Crystal, Symmetry, Case, Method, Remark, Result
P3121 GeO2 (10-11)/I-43d Bi4Ge3O12 (100) interface, -, -, r2SCAN+rVV10 with HSE06 band edges, -, barrier height for holes going from GeO2 to Bi4Ge3O12 -2.94 eV; barrier height for electrons going from Bi4Ge3O12 to GeO2 -2.09 eV
C2/m Al2O3 (100)/Fm-3m Ba2MgWO6 (100), -, -, r2SCAN+rVV10, -, ideal work of separation 1.89 J/m2; minimum distance across the interface d_min 1.97 Å; dipole potential step across the interface 1.00 eV
Fm-3m Ag (111)/P-3m1 Ba5Ta4O15 (0001), -, -, r2SCAN+rVV10, this method failed a lab check: work of separation, ideal work of separation 0.544 J/m2
Pnma NiSi (001)/Pnma Zr3N4 (101), -, -, r2SCAN+rVV10 with HSE06 band edges, this method failed a lab check: a barrier's change between two metals on one substrate, electron barrier height 0.249 eV; hole barrier height 1.71 eV
P-3m1 SnS2 (0001)/Pbam Bi2Al4O9 (010), -, -, r2SCAN+rVV10, -, ideal work of separation 0.132 J/m2; minimum distance across the interface d_min 3.35 Å; dipole potential step across the interface 0.0262 eV
P-31m Li2ZrF6(10-10) on I-42d CuInS2(101), -, -, r2SCAN+rVV10, -, ideal work of separation 0.224 J/m2; minimum distance across the interface d_min 2.47 Å; dipole potential step across the interface -0.282 eV
Fm-3m Ag (100)/P63/mmc LaSeF (10-10), -, -, r2SCAN+rVV10 with HSE06 band edges, this method failed a lab check: a barrier's change between two metals on one substrate, electron barrier height 0.855 eV; hole barrier height 1.59 eV
Fd-3m Ge (110)/R-3m SrZrN2 (10-14), -, -, r2SCAN+rVV10, -, ideal work of separation 1.18 J/m2; minimum distance across the interface d_min 1.95 Å; dipole potential step across the interface 2.40 eV
1L-WS2/1L-MoSTe, -, -, r2SCAN+rVV10, -, interlayer binding energy 18.2 meV Å⁻²; d_int 3.69 Å; interlayer dipole step 0.0999 eV
P6/mmm LaCu2(0001) on P63/mmc Zr2N2S(0001), -, -, r2SCAN+rVV10, this method failed a lab check: work of separation, ideal work of separation 1.58 J/m2
F-43m SiGe (110)/F-43m TiPtSn (110) interface, -, -, r2SCAN+rVV10 with HSE06 band edges, -, barrier height for holes going from SiGe to TiPtSn 0.444 eV; barrier height for electrons going from TiPtSn to SiGe 0.246 eV
"R-3m RbLaO2 (10-14)/P42/nmc HfO2 (100), fit 2", -, -, r2SCAN+rVV10, -, ideal work of separation 1.70 J/m2; minimum distance across the interface d_min 2.12 Å; dipole potential step across the interface -3.10 eV
R-3m KBiS2 (10-11)/P-3m1 CaZn2P2 (10-11) interface, -, -, r2SCAN+rVV10 with HSE06 band edges, -, barrier height for holes going from KBiS2 to CaZn2P2 -1.27 eV; barrier height for electrons going from CaZn2P2 to KBiS2 -1.07 eV
P63/mmc Ti2AlN(0001) on R-3m CuGaO2(01-12), -, -, r2SCAN+rVV10, -, minimum distance across the interface d_min 1.90 Å; dipole potential step across the interface 0.833 eV
W4Ti, "C2/m, #12", (201)-oriented surface, r²SCAN, -, workfunction 3.98 eV
Fm-3m Ag(100) on Pmmm KAuO2(010), -, -, r2SCAN+rVV10, -, minimum distance across the interface d_min 3.21 Å; dipole potential step across the interface 1.68 eV